## USb2 (P4/nmm)
rMS-RPBEl results
remark: doubtful: it includes the strain energy of another functional's geometry
formation enthalpy: -0.17 eV/atom
expt.: formation enthalpy = -176 kJ/mol, or -0.608 eV/atom (298 K)

## tetragonal TaTiGe (#139)
PBEsol results
formation enthalpy: -0.51 eV/atom